First-principles data

Task: estimate the GGA-PBE result for bcc Ta.
Answer: mass density 16.43 g/cm^3, ⟨d_NN⟩ 2.875 Å, length of lattice vector a 3.320 Å and ⟨d⟩ from the Ta site to its 8 NNs 2.875 Å
Measurements on it find a density of 16.6 g/cm³ (bulk) and a = 3.303 Å (body-centered cubic, 293 K).

Q: What does GGA-PBEsol give for Br4CsCuRb [I-4m2]?
A: The largest on-site spin moment is 0.411 μB.

Q: What does PBEsol+U give for BiMn2O6Sb [R3] (no spin)?
A: The average volume per atom is 11.1 Å^3/atom.

Task: estimate the PET-OMAD-S (machine-learned potential) result for NbVC2 [R3m] (remark: without LO-TO splitting).
Answer: top zone-centre optical mode 645 cm⁻¹